Relaxed structures from a DFT study of Ge on Si's site near the interface of SiO2 on Si0.75Ge0.25(001) strained to Si

They can include metastable forms and reference structures, such as a clean host or a free molecule. Learned potentials proposed many of the starting structures, and made any amorphous part.

A periodic cell (Ge21H6O69Si112, charge -1, net moment 1 μB), relaxed in HSE06:
208
Lattice="10.8886 0 0 0 10.8886 0 0.5327 0.1803 30.2467" pbc="T T T"
O 2.804 8.19 0.203
O 8.349 2.763 0.314
Si 1.648 7.101 0.645
Si 4.431 4.135 0.652
Si 3.915 9.316 0.677
Si 1.32 1.309 0.756
Si 7.281 1.619 0.829
Si 7.488 7.408 0.809
Si 9.172 9.139 0.792
Si 9.474 3.815 0.897
Si 2.827 5.417 1.867
Si 2.828 0.04 2.02
Si 8.347 5.553 2.017
Si 0.102 8.217 2.014
Si 5.594 8.223 1.961
Si 5.691 2.802 2.092
Si 8.306 10.873 2.135
Si 0.065 2.616 2.215
Si 4.222 1.424 3.348
Si 1.527 4.075 3.342
Si 4.213 6.794 3.271
Si 7.018 4.175 3.43
Si 9.71 6.832 3.422
Si 1.481 9.559 3.387
Si 6.865 9.564 3.429
Si 9.622 1.299 3.557
Si 2.892 2.773 4.729
Si 2.886 8.178 4.668
Si 8.303 8.209 4.725
Ge 5.514 0.033 4.803
Si 8.319 2.777 4.798
Ge 0.153 5.413 4.776
Ge 5.538 5.466 4.761
Ge 0.129 10.831 4.87
Ge 1.551 6.841 6.146
Ge 1.534 1.411 6.171
Ge 6.939 1.424 6.19
Si 4.199 4.089 6.172
Si 9.67 4.067 6.198
Ge 6.955 6.861 6.164
Si 4.16 9.506 6.153
Si 9.609 9.485 6.21
Si 2.877 5.446 7.549
Si 8.309 5.432 7.524
Si 5.541 8.206 7.536
Si 11.002 8.157 7.53
Si 2.852 10.871 7.536
Si 11.014 2.734 7.565
Si 5.547 2.767 7.554
Si 8.295 10.89 7.552
Si 4.185 1.388 8.868
Si 9.635 1.379 8.913
Si 1.52 4.07 8.894
Si 6.957 4.084 8.894
Si 4.203 6.841 8.908
Si 9.649 6.8 8.878
Si 1.482 9.512 8.879
Si 6.921 9.539 8.896
Si 8.294 8.164 10.208
Si 2.881 2.738 10.261
Si 8.298 2.748 10.281
Ge 5.569 5.435 10.276
Ge 10.998 5.404 10.26
Si 2.846 8.203 10.263
Ge 5.521 10.912 10.263
Ge 10.988 10.854 10.279
Si 9.591 9.468 11.635
Ge 1.528 1.367 11.664
Ge 6.892 1.418 11.698
Si 4.215 4.063 11.68
Si 9.649 4.062 11.69
Ge 1.512 6.793 11.665
Ge 6.973 6.832 11.682
Si 4.154 9.568 11.668
Si 11.027 2.715 13.021
Si 2.908 5.422 13.047
Si 10.927 8.105 12.991
Si 5.54 8.232 12.971
Si 8.223 10.812 12.97
Si 5.522 2.779 13.145
Si 8.327 5.423 13.074
Si 2.85 10.896 13.116
Si 9.605 1.283 14.227
Si 4.255 6.883 14.346
Si 1.413 9.429 14.299
Si 1.545 4.048 14.374
Si 6.865 9.519 14.398
Si 4.169 1.414 14.536
Si 6.967 4.128 14.476
Si 9.632 6.798 14.468
Si 10.883 10.743 15.563
Si 8.362 2.641 15.665
Si 2.799 8.152 15.679
Ge 11.08 5.405 15.773
Ge 5.756 5.734 15.812
Si 8.246 8.205 15.769
Si 3.004 2.966 15.91
Ge 5.566 10.907 15.874
O 1.048 0.849 16.328
Si 10.063 3.613 16.934
Si 4.189 4.593 17.044
Si 9.391 9.741 17.049
Si 7.287 1.152 17.113
Si 1.802 6.562 17.086
Si 3.954 9.601 17.077
Si 0.794 2.011 17.423
O 2.3 2.622 17.411
Ge 6.922 7.167 17.473
O 3.013 5.595 17.619
O 8.355 10.895 17.613
H 3.028 10.522 17.79
O 5.003 3.965 18.309
H 9.633 3.988 18.293
O 6.788 2.002 18.416
O 1.086 7.2 18.402
O 9.975 8.949 18.366
Si 5.337 8.561 18.596
O 11.193 1.278 18.779
Si 6.3 3.396 19.068
O 7.53 4.459 19.116
Si 10.615 7.666 19.123
O 9.577 6.411 19.166
Si 7.998 6.011 19.341
O 5.935 9.847 19.45
O 4.759 7.537 19.754
Si 10.906 1.265 20.357
O 5.817 3.108 20.569
O 11.028 8.15 20.611
O 9.318 1.198 20.72
O 0.645 2.616 20.949
O 7.739 6.298 20.932
Si 5.635 10.412 20.938
O 0.681 10.79 20.945
O 4.637 0.788 20.992
O 3.239 2.965 21.23
Si 4.7 2.343 21.436
Si 4.576 7.676 21.358
Si 10.916 9.444 21.567
O 7.028 10.907 21.566
O 1.596 4.97 21.673
O 3.058 7.26 21.717
Si 8.585 0.257 21.827
Si 1.78 3.35 21.818
O 4.929 9.207 21.77
O 9.336 9.714 21.82
O 5.547 6.699 22.19
Si 7.029 6.095 22.374
Si 2.351 6.084 22.568
O 6.963 4.542 22.838
O 5.198 2.523 22.967
O 0.767 9.165 22.964
O 8.753 0.941 23.272
O 1.554 2.82 23.322
O 3.493 5.268 23.367
O 7.767 6.917 23.555
O 1.375 6.728 23.672
Si 6.19 3.489 23.805
H 1.989 3.246 24.065
Si 0.675 8.094 24.162
O 10.042 7.744 24.48
O 7.205 2.552 24.633
Si 8.1 1.211 24.714
O 5.334 4.332 24.888
Si 3.935 5.124 24.904
Si 8.608 7.196 24.904
O 7.198 10.808 25.137
O 1.362 8.7 25.469
O 2.744 4.235 25.561
O 4.091 6.573 25.578
O 9.319 1.476 25.737
O 8.758 5.817 25.747
O 7.941 8.346 25.826
O 5.432 8.86 25.935
Si 6.899 9.545 26.117
H 2.835 10.652 26.095
O 0.743 2.738 26.398
Si 2.137 9.487 26.649
Si 4.543 7.697 26.654
Si 10.144 2.264 26.875
Si 2.009 3.623 26.866
O 9.337 3.63 27.23
Si 8.958 5.21 27.238
O 3.23 8.428 27.248
O 3.081 2.693 27.626
O 5.217 4.266 27.646
O 7.024 10.107 27.63
O 5.379 1.565 27.844
O 1.586 4.851 27.807
O 5.399 6.917 27.792
O 1.078 9.99 27.759
O 7.57 5.397 28.029
O 10.147 6.052 27.969
O 10.34 1.207 28.086
Si 4.56 2.901 28.24
Si 5.999 5.515 28.345
Ge 6.16 0.267 28.708
Si 0.558 5.572 28.823
Si 11.045 10.814 28.806
O 1.365 6.765 29.546
O 9.966 9.799 29.463
O 4.985 10.195 29.535
H 7.752 7.326 29.622
O 7.305 1.028 29.73
O 4.491 3.138 29.836
O 10.927 4.489 29.886
O 5.769 5.406 29.946
O 1.035 0.437 30.047
H 2.444 2.478 30.1

A periodic cell (Ge41H12O138Si225), relaxed in HSE06:
416
Lattice="10.8886 10.8886 0 -10.8886 10.8886 0 0.5327 0.1803 30.2467" pbc="T T T"
O -8.088 8.178 0.21
O 2.82 8.196 0.175
O -2.558 2.713 0.271
O -2.541 13.633 0.324
Si 1.662 7.102 0.61
Si 3.943 9.316 0.645
Si -6.46 15.01 0.635
Si 4.413 15.016 0.64
Si 1.644 17.973 0.632
Si -6.975 9.309 0.661
Si -9.584 12.17 0.73
Si 1.29 12.164 0.727
Si -1.44 3.782 0.848
Si -3.424 7.38 0.786
Si -1.733 9.116 0.768
Si -3.613 12.485 0.818
Si 7.253 12.457 0.771
Si -3.415 18.271 0.787
Si -1.726 20.007 0.764
Si -1.415 14.691 0.887
Si 2.827 5.414 1.849
Si 2.828 16.305 1.869
Si -2.561 5.522 1.989
Si -5.299 8.21 1.954
Si 0.101 8.205 1.984
Si 5.591 8.202 1.953
Si -8.068 10.92 2.008
Si 2.828 10.919 1.987
Si -2.554 16.426 2.007
Si 0.094 19.094 1.996
Si -2.58 10.856 2.124
Si 8.297 10.856 2.106
Si -5.206 13.668 2.079
Si 5.683 13.658 2.057
Si 0.057 2.609 2.183
Si 0.077 13.5 2.204
Si 1.515 4.069 3.317
Si -6.679 6.786 3.268
Si 4.21 6.776 3.262
Si -6.674 12.297 3.338
Si 4.216 12.295 3.328
Si 1.526 14.958 3.338
Si -3.89 4.148 3.403
Si -1.183 6.808 3.386
Si -9.417 9.548 3.368
Si 1.478 9.549 3.357
Si -4.026 9.554 3.417
Si 6.861 9.552 3.413
Si -3.884 15.046 3.416
Si -1.185 17.707 3.407
Si -1.258 12.176 3.537
Si 9.617 12.176 3.523
Si -8.013 8.171 4.673
Si -2.586 8.187 4.719
Si 2.878 8.168 4.663
Si 2.888 13.645 4.73
Si -8.011 13.651 4.723
Ge 5.54 16.343 4.746
Si -2.591 19.084 4.73
Si -2.577 2.758 4.787
Ge 0.152 5.41 4.758
Ge -5.372 10.917 4.793
Ge 5.515 10.916 4.787
Si -2.571 13.648 4.792
Ge -5.35 16.346 4.753
Ge 0.155 16.302 4.767
Ge 0.123 21.716 4.848
Ge 0.137 10.822 4.851
Ge 1.542 6.829 6.135
Si -6.725 9.506 6.141
Si 4.163 9.504 6.136
Ge 1.543 17.719 6.143
Si -1.218 4.062 6.175
Ge -3.94 6.84 6.152
Si -1.271 9.48 6.192
Ge -9.369 12.285 6.159
Ge -3.953 12.299 6.183
Ge 1.527 12.282 6.164
Ge 6.933 12.298 6.181
Si -6.692 14.973 6.157
Si -1.216 14.952 6.181
Si 4.203 14.973 6.16
Ge -3.944 17.733 6.158
Si -1.275 20.374 6.2
Si -2.575 5.427 7.521
Si 2.877 5.445 7.547
Si -5.343 8.2 7.531
Si 0.118 8.153 7.531
Si 5.543 8.203 7.534
Si -8.037 10.872 7.534
Si -2.588 10.884 7.549
Si 2.856 10.868 7.536
Si -2.577 16.318 7.523
Si 2.88 16.332 7.549
Si 0.117 19.046 7.534
Si 0.126 2.731 7.561
Si 8.296 10.888 7.554
Si 0.129 13.618 7.563
Si -5.339 13.651 7.55
Si 5.553 13.651 7.553
Si 1.519 4.068 8.893
Si -1.235 6.793 8.877
Si 4.204 6.836 8.909
Si -3.966 9.534 8.893
Si 1.485 9.509 8.882
Si 6.92 9.536 8.896
Si -6.702 12.274 8.866
Si -1.25 12.263 8.914
Si 4.189 12.273 8.868
Si 9.637 12.265 8.916
Si -3.932 14.971 8.894
Si 1.521 14.956 8.894
Si 6.96 14.97 8.896
Si -1.236 17.684 8.879
Si 4.207 17.725 8.909
Si 1.484 20.401 8.883
Si -2.591 8.159 10.219
Si -2.592 19.05 10.221
Ge 0.121 5.409 10.268
Si 2.848 8.198 10.279
Ge -5.358 10.917 10.264
Ge 0.113 10.86 10.284
Ge 5.531 10.917 10.269
Si -8.005 13.625 10.27
Si -2.59 13.634 10.293
Si 2.885 13.624 10.271
Si 8.299 13.635 10.297
Ge -5.308 16.331 10.281
Ge 0.121 16.298 10.267
Ge 5.582 16.331 10.282
Si 2.849 19.088 10.277
Ge 0.112 21.751 10.285
Si -1.286 9.474 11.633
Si 9.602 9.476 11.634
Si -1.23 4.068 11.694
Ge -3.911 6.83 11.694
Ge 1.514 6.792 11.681
Si -6.724 9.573 11.669
Si 4.164 9.572 11.671
Ge -9.354 12.256 11.673
Ge -3.998 12.306 11.707
Ge 1.535 12.255 11.673
Ge 6.892 12.306 11.71
Si -6.664 14.958 11.679
Si -1.232 14.955 11.691
Si 4.225 14.957 11.68
Ge -3.912 17.718 11.693
Ge 1.514 17.681 11.678
Si 0.148 2.718 13.035
Si 0.046 8.112 13.007
Si -5.34 8.238 12.985
Si 5.548 8.237 12.986
Si -2.657 10.818 12.978
Si 8.233 10.819 12.982
Si 0.147 13.606 13.032
Si 0.048 19.002 13.007
Si -2.552 5.427 13.089
Si 2.919 5.424 13.063
Si -8.028 10.902 13.127
Si 2.859 10.9 13.128
Si -2.552 16.315 13.087
Si 2.917 16.312 13.062
Si -5.359 13.677 13.159
Si 5.529 13.676 13.161
Si -1.275 12.176 14.236
Si 9.613 12.178 14.24
Si 1.425 9.435 14.313
Si 1.425 20.326 14.312
Si 1.557 4.047 14.391
Si 4.264 6.886 14.36
Si -4.012 9.525 14.409
Si 6.877 9.524 14.41
Si 1.553 14.935 14.39
Si 4.261 17.777 14.357
Si -1.249 6.803 14.484
Si -3.912 15.022 14.49
Si 6.976 15.022 14.491
Si -1.247 17.691 14.482
Si -6.714 12.309 14.55
Si 4.174 12.308 14.55
Si 0.009 10.757 15.579
Si 10.9 10.759 15.581
Si 2.809 8.157 15.696
Si -2.511 13.534 15.677
Si 8.374 13.535 15.682
Si 2.809 19.048 15.696
Ge 0.205 5.41 15.785
Ge -5.121 5.748 15.827
Ge 5.772 5.748 15.832
Si -2.633 8.215 15.791
Si 8.259 8.213 15.79
Ge 0.205 16.299 15.788
Si 3.015 2.971 15.938
Ge -5.309 10.916 15.885
Ge 5.578 10.913 15.885
Si 3.009 13.856 15.935
O 1.065 0.886 16.313
O 1.063 11.777 16.307
Si -0.815 3.624 16.951
Si -0.816 14.511 16.953
Si 4.204 4.604 17.067
Si 1.81 6.57 17.1
Si -6.924 9.616 17.085
Si 3.965 9.612 17.086
Si -1.482 9.755 17.071
Si 9.408 9.754 17.068
Si 7.295 12.049 17.128
Si -3.591 12.053 17.126
Si 4.199 15.492 17.059
Si 1.81 17.461 17.101
Si 0.803 2.02 17.44
O 2.31 2.632 17.436
Si 0.801 12.905 17.439
O 2.308 13.518 17.436
Ge -3.962 7.181 17.493
Ge 6.938 7.18 17.497
O 3.022 5.604 17.63
O -2.522 10.909 17.622
O 8.367 10.907 17.621
O 3.02 16.492 17.627
H -7.857 10.546 17.776
H 3.033 10.54 17.781
H -1.252 4.008 18.304
O -5.871 14.872 18.331
H -1.262 14.893 18.303
O 5.013 14.864 18.319
O 1.089 7.211 18.407
O -0.904 8.96 18.383
O -4.085 12.915 18.418
O 6.794 12.902 18.423
O 1.094 18.104 18.411
O -0.901 19.849 18.38
Si -5.555 8.572 18.614
Si 5.344 8.572 18.61
O 0.303 1.262 18.775
O 0.302 12.134 18.769
O -3.35 4.469 19.122
Si -0.265 7.676 19.143
Si -4.572 14.3 19.091
Si 6.309 14.294 19.084
O -3.347 15.368 19.143
Si -0.261 18.569 19.144
O -1.307 6.423 19.178
O -1.298 17.314 19.182
Si -2.884 6.018 19.359
O 5.936 9.866 19.449
Si -2.875 16.916 19.379
O -4.957 9.858 19.461
O -6.146 7.547 19.757
O 4.772 7.547 19.763
Si 0.026 1.274 20.361
Si 0.024 12.145 20.355
O 0.155 8.156 20.626
O -5.05 13.995 20.586
O 5.822 14.007 20.58
O 0.152 19.056 20.628
O -1.563 12.079 20.725
O 9.327 12.107 20.73
O 0.667 2.633 20.917
O -3.154 6.306 20.944
Si 5.635 10.431 20.94
O 0.654 13.511 20.905
Si -5.248 10.412 20.96
O -10.199 10.805 20.958
O 0.697 10.793 20.957
O -6.238 11.681 21.02
O 4.632 11.691 20.988
O -3.126 17.21 20.967
O -7.632 13.864 21.233
O 3.24 13.874 21.229
Si -6.328 7.677 21.366
Si 4.585 7.69 21.369
Si 4.696 13.243 21.441
Si -6.174 13.239 21.455
Si 0.047 9.449 21.587
O -3.848 10.891 21.577
O 7.03 10.93 21.557
O 1.578 15.871 21.643
Si 0.03 20.352 21.584
O 1.612 4.98 21.667
O 3.068 7.27 21.722
O 3.039 18.163 21.723
Si 1.792 3.359 21.807
O -5.956 9.202 21.781
O 4.935 9.224 21.771
O -1.532 9.715 21.842
O 9.337 9.733 21.821
Si -2.292 11.141 21.839
Si 8.586 11.164 21.83
Si 1.77 14.252 21.795
O -5.364 6.679 22.181
O 5.558 6.717 22.201
Si -3.877 6.094 22.38
Si -3.847 17.014 22.409
Si 2.367 6.088 22.569
Si 2.317 16.982 22.555
O -3.927 4.54 22.844
O -3.906 15.459 22.87
O 0.789 9.166 22.983
O -5.676 13.432 22.983
O 5.191 13.414 22.973
O 0.757 20.075 22.986
O 1.549 2.822 23.305
O -2.135 11.835 23.28
O 8.736 11.843 23.278
O 1.52 13.721 23.295
O 3.512 5.27 23.363
O 3.453 16.157 23.356
O -3.158 6.925 23.564
O 1.322 17.615 23.649
O -3.135 17.854 23.595
O 1.398 6.724 23.683
Si -4.682 14.395 23.823
Si 6.182 14.382 23.811
H 1.96 14.135 24.041
H 1.989 3.238 24.05
Si 0.676 8.08 24.167
Si 0.663 18.991 24.174
O -0.85 7.712 24.439
O -0.86 18.685 24.533
O -3.674 13.448 24.649
Si -2.795 12.096 24.721
Si 8.086 12.106 24.723
O 7.19 13.448 24.653
Si 3.94 5.126 24.903
Si -2.283 7.19 24.893
O -5.543 15.234 24.906
O 5.317 15.235 24.88
Si 3.908 16.01 24.886
Si -2.294 18.129 24.949
O -3.704 10.805 25.139
O 7.189 10.816 25.159
O 2.75 4.227 25.549
O 1.324 8.672 25.503
O 1.397 19.565 25.472
O 4.082 6.573 25.588
O 2.731 15.109 25.552
O 4.053 17.458 25.565
O -2.139 5.809 25.738
O 9.313 12.361 25.74
O -2.92 8.35 25.825
O -1.578 12.341 25.755
O -2.141 16.73 25.763
O 7.931 8.376 25.903
O -5.441 8.822 25.936
O 5.422 8.862 25.956
Si -3.984 9.53 26.108
H -8.04 10.644 26.113
H 2.809 10.633 26.087
Si 6.872 9.576 26.158
O 0.75 2.718 26.386
O 0.744 13.595 26.402
Si -6.346 7.668 26.648
Si 4.536 7.693 26.663
Si -8.732 9.469 26.654
Si 2.121 9.47 26.657
Si 2.015 3.608 26.847
Si -0.737 2.255 26.868
Si -0.748 13.139 26.878
Si 2.018 14.476 26.854
O -1.532 3.626 27.23
Si -1.922 5.203 27.223
O -1.547 14.514 27.223
Si -1.927 16.094 27.235
O -7.638 8.419 27.267
O 3.221 8.422 27.264
O -3.863 10.087 27.628
O 3.104 13.536 27.587
O -7.803 13.567 27.612
O -5.664 15.146 27.649
O 6.909 10.207 27.656
O 5.285 15.054 27.659
O 1.591 4.831 27.798
O -5.503 6.846 27.769
O 5.397 6.911 27.801
O 1.08 9.984 27.785
O -5.503 12.448 27.839
O 1.605 15.69 27.823
O 1.086 20.854 27.764
O -0.732 6.054 27.948
O -3.299 5.384 28.038
O 5.35 12.354 27.999
O -3.31 16.276 28.043
O -0.725 16.923 27.964
O -0.555 12.091 28.104
O 10.349 12.083 28.082
Si -6.328 13.781 28.227
Si 4.555 13.733 28.263
Si 6.013 16.35 28.331
Si -4.883 16.397 28.341
Ge -4.729 11.142 28.689
Si 6.146 11.142 28.734
Si 0.561 5.561 28.797
Si 0.124 10.79 28.808
Si 11.038 10.789 28.791
Si 0.571 16.434 28.81
O -0.967 9.763 29.437
O 9.946 9.774 29.438
O 1.375 6.749 29.528
O -5.905 10.189 29.528
O 1.379 17.629 29.535
H -3.166 7.315 29.6
O 5.108 10.212 29.56
H -3.153 18.197 29.602
O 7.216 11.846 29.71
O -3.588 11.894 29.727
O -6.413 14.017 29.828
O 4.401 14.044 29.844
O 0.023 4.482 29.862
O 0.039 15.366 29.886
O -5.114 16.283 29.948
O 5.771 16.266 29.937
H 2.378 13.288 30.005
H 2.43 2.428 30.051
O -9.888 11.28 30.066
O 0.951 11.264 30.107
